{"compound": "Sc2RuBiO6", "space_group": "R3", "method": "DFT (PBE)", "a-axis lattice constant [Å]": 5.478, "lattice constant c [Å]": 14.76, "D_calc [g/cm^3]": 6.443, "mean nearest-neighbour distance [Å]": 2.082, "smallest first-neighbour distance of scandium [Å]": 2.057, "first-shell Sc bond distance (max.) [Å]": 2.266}